Simulation summary

At the LAK on r2SCAN geometries level, an In atom (bonded to 6 O at 2.05 to 2.50 Å) in amorphous InGaZnO4 (cooled at 270 K/ps) (defect-free, quenched sample 7) (remark: such values missed their lab check, which had only other elements; a learned potential made the glass) shows a ¹¹⁵In NQCC (C_Q) of 361 MHz.